formula, symmetry, system, functional, result
monoclinic Ag2Te2Se, No. 12, -, HSE06 hybrid DFT, electronic density of states near the Fermi level (within about 0.2 eV) 0.359 states/eV per atom; G_Hill 6.40 GPa; VRH Young's modulus 18.45 GPa; Poisson's ratio (Hill) 0.443; longitudinal sound velocity vl (polycrystalline) 2.992 km s⁻¹; polycrystalline shear wave velocity 0.959 km s⁻¹
orthorhombic WCoNiSi3, No. 25, -, DFT (PBEsol), electronic density of states near the Fermi level (within about 0.4 eV) 0.604 states/eV per atom
monoclinic Mg2NiN2, No. 12, "+3% biaxial strain parallel to (001), zero out-of-plane strain", r2SCAN meta-GGA, mean distance to the closest neighbouring atom 1.950 angstrom; minimum first-shell distance around Ni 1.799 angstrom; largest Ni–ligand distance in the first coordination shell 1.906 angstrom
rhombohedral Sn2PbSi, No. 160, -, HSE06 hybrid DFT, atomic volume 32 Å³ per atom